DFT results

r2SCAN on r2SCAN+rVV10 geometries gives one He atom in SiO2 (amorphous, Si:OH = 6:1, model formula Si36O75H6) (at one cell's lowest site, centred 2.94 Å from the nearest atom of the undisturbed glass, closest contact He to O 2.96 Å) (remark: not checked against measurements; the glass is a bond-switching model) a binding energy of the dissolved species in the host (free gas as zero, negative if bound) of 0.00 eV.